hexagonal Mg2Mo3O8 (P63mc, no. 186) by AMSET without the carriers' screening of phonons (r2SCAN's bands fitted to HSE06's, with spin-orbit coupling) => AMSET electron drift mobility at T = 900 K 0.0 cm² V⁻¹ s⁻¹, (S²σ)_max (n-type, T = 900 K, AMSET) 1.3 μW/(cm K²), S (AMSET, ne = 10¹⁹ cm⁻³, T = 900 K) -635 uV/K, maximum n-type thermoelectric figure of merit at 900 K for an assumed κL 0.12, AMSET electron mobility along the second-best axis at 900 K 0.0 cm² V⁻¹ s⁻¹, Fröhlich scattering rate for electrons in the pristine material at 900 K 434.9 per ps
rhombohedral SnSiO3 (R-3, no. 148) by AMSET without the carriers' screening of phonons (r2SCAN's bands fitted to HSE06's, with spin-orbit coupling) => AMSET electron drift mobility at T = 900 K 4 cm² V⁻¹ s⁻¹, S (AMSET, ne = 10¹⁹ cm⁻³, T = 900 K) -511 uV/K, AMSET electron mobility along the second-best axis at 900 K 5 cm² V⁻¹ s⁻¹, Fröhlich scattering rate for electrons in the pristine material at 900 K 427.4 per ps, polar optical phonon (POP) fraction of intrinsic electron scattering at 900 K 77 %, electrical conductivity at an electron concentration of 10¹⁹ cm⁻³ and 900 K (AMSET) 5 S/cm
monoclinic Ca2BiF (P21/c, no. 14), temperature: 900, carriers: electrons, doping: 19 by AMSET, without screening, in r2SCAN with spin-orbit coupling => AMSET electron drift mobility at T = 900 K 4 cm² V⁻¹ s⁻¹, S (AMSET, ne = 10¹⁹ cm⁻³, T = 900 K) -474 uV/K, (S²σ)_max (n-type, T = 900 K, AMSET) 6.9 μW/(cm K²)
rhombohedral CaAl2Sb2O7 (R32, no. 155) by AMSET without the carriers' screening of phonons (r2SCAN's bands fitted to HSE06's, with spin-orbit coupling) => AMSET electron drift mobility at T = 900 K 2 cm² V⁻¹ s⁻¹, (S²σ)_max (n-type, T = 900 K, AMSET) 4.7 μW/(cm K²), S (AMSET, ne = 10¹⁹ cm⁻³, T = 900 K) -498 uV/K, maximum n-type thermoelectric figure of merit at 900 K for an assumed κL 0.35, AMSET electron mobility along the second-best axis at 900 K 3 cm² V⁻¹ s⁻¹, Fröhlich scattering rate for electrons in the pristine material at 900 K 782.8 per ps
rhombohedral Y6TeO12 (R-3, no. 148) by AMSET without the carriers' screening of phonons (r2SCAN's bands fitted to HSE06's, with spin-orbit coupling) => AMSET electron drift mobility at T = 900 K 2 cm² V⁻¹ s⁻¹, (S²σ)_max (n-type, T = 900 K, AMSET) 1.2 μW/(cm K²), S (AMSET, ne = 10¹⁹ cm⁻³, T = 900 K) -383 uV/K, maximum n-type thermoelectric figure of merit at 900 K for an assumed κL 0.10, AMSET electron mobility along the second-best axis at 900 K 2 cm² V⁻¹ s⁻¹, Fröhlich scattering rate for electrons in the pristine material at 900 K 720.3 per ps
triclinic Sr3Ga4O9 (P-1, no. 2) by AMSET without the carriers' screening of phonons (r2SCAN's bands fitted to HSE06's, with spin-orbit coupling) => AMSET electron drift mobility at T = 900 K 6 cm² V⁻¹ s⁻¹, (S²σ)_max (n-type, T = 900 K, AMSET) 2.0 μW/(cm K²), S (AMSET, ne = 10¹⁹ cm⁻³, T = 900 K) -314 uV/K, maximum n-type thermoelectric figure of merit at 900 K for an assumed κL 0.15, AMSET electron mobility along the second-best axis at 900 K 6 cm² V⁻¹ s⁻¹, Fröhlich scattering rate for electrons in the pristine material at 900 K 657.6 per ps
MgCdSe2 (P-4m2) by AMSET without the carriers' screening of phonons (r2SCAN's bands fitted to HSE06's, with spin-orbit coupling) => AMSET electron drift mobility at T = 900 K 48 cm² V⁻¹ s⁻¹, (S²σ)_max (n-type, T = 900 K, AMSET) 4.0 μW/(cm K²), S (AMSET, ne = 10¹⁹ cm⁻³, T = 900 K) -224 uV/K, maximum n-type thermoelectric figure of merit at 900 K for an assumed κL 0.28, AMSET electron mobility along the second-best axis at 900 K 49 cm² V⁻¹ s⁻¹, Fröhlich scattering rate for electrons in the pristine material at 900 K 181.3 per ps
tetragonal BaO2 (I4/mmm) by AMSET without the carriers' screening of phonons (r2SCAN's bands fitted to HSE06's, with spin-orbit coupling) => AMSET electron drift mobility at T = 900 K 4 cm² V⁻¹ s⁻¹, (S²σ)_max (n-type, T = 900 K, AMSET) 2.5 μW/(cm K²), S (AMSET, ne = 10¹⁹ cm⁻³, T = 900 K) -380 uV/K, maximum n-type thermoelectric figure of merit at 900 K for an assumed κL 0.18, AMSET electron mobility along the second-best axis at 900 K 5 cm² V⁻¹ s⁻¹, Fröhlich scattering rate for electrons in the pristine material at 900 K 879.6 per ps